Calculated properties

[ωB97M-V//r2SCAN+rVV10 with a CCSD(T) cluster correction] α-cristobalite SiO2(101) at a surface fluorine density of 4.9 nm⁻², etch step (*O)SiF3 + CH3F(g) → *OCH3 + SiF4(g) (CH3F breaking the last Si-O back bond; once the site has reacted with 2 HF), lateral cell area of 1.63 nm² (remark: not checked against measurements): adsorption energy before reaction (negative if bound) = -0.41 eV, reaction energy (from the separated reactants to the separated products) = -0.28 eV, reaction energy (from the separated reactants to the adsorbed products, before desorption) = -0.47 eV, desorption energy of the gaseous product = 0.19 eV
[r2SCAN+rVV10] H-passivated Si(001)-(2×1) with −3.0% biaxial in-plane strain, reaction SiH4(g) + H* → SiH3* + H2(g) (exchange with a surface group; the molecule's Si atom gives one of its own H atoms to the leaving group, and takes the surface's) at a surface Si atom, 2.22 nm² slab cell (remark: not checked against measurements): adsorption energy before reaction (negative if bound) = -0.14 eV, reaction energy (from the separated reactants to the separated products) = -0.16 eV, reaction energy (from the separated reactants to the adsorbed products, before desorption) = -0.20 eV, desorption energy of the gaseous product = 0.04 eV
[rev-vdW-DF2//r2SCAN+rVV10] H-passivated Ge(110), reaction Si2H6(g) + H* → SiH3* + SiH4(g) (exchange with a surface group; the molecule's Si atom gives one of its own H atoms to the leaving group, and takes the surface's) at a surface Ge atom, 1.36 nm² slab cell (remark: not checked against measurements): adsorption energy before reaction (negative if bound) = -0.24 eV, reaction energy (from the separated reactants to the separated products) = -0.36 eV, reaction energy (from the separated reactants to the adsorbed products, before desorption) = -0.52 eV, desorption energy of the gaseous product = 0.16 eV
[r2SCAN+rVV10] Si0.5Ge0.5(100)-(2×1), with one H on each dimer atom, etch step (*Ge)2(*SiH)GeH + H2O(g) → (*Ge)2(*SiH)Ge(OH) + H2(g) (H2O replacing H), 1.22 nm² cell (remark: not checked against measurements; one random arrangement of the alloy): adsorption energy before reaction (negative if bound) = -0.26 eV, reaction energy (from the separated reactants to the separated products) = 0.00 eV, reaction energy (from the separated reactants to the adsorbed products, before desorption) = -0.07 eV, desorption energy of the gaseous product = 0.07 eV